DFT results

vanadium(II) chloride (Pnnm) by r2SCAN+rVV10 → mass density 3.31 g/cm^3, energy of cohesion 4.25 eV per atom; vs experimental value: VCl2 (P-3m1): density = 3.09 g/cm³ (293 K), cohesive energy = 3.98 eV per atom (heats of formation)
lead tin telluride (PbSn$_4$Te$_5$) (I4/mmm) by r2SCAN+rVV10 → mass density 6.80 g/cm^3, decomposition energy (negative if stable) 4 meV per atom, energy of cohesion 3.27 eV per atom